Task: estimate the r²SCAN result for Ge$_2$PbSi [C2/m] (+2% axial strain in the [010] direction).
Answer: V/N 26 Å³/atom

Task: estimate the GGA-PBEsol result for CaO$_3$ (calcium oxide) [Aea2].
Answer: V/N 12 Å³/atom

Task: estimate the r²SCAN result for intermetallic CaNiAg$_4$ [P-6m2].
Answer: V/N 19 Å³/atom

Task: estimate the GGA-PBEsol result for intermetallic Mn$_2$RuAl$_3$ [P4/mmm].
Answer: V/N 13 Å³/atom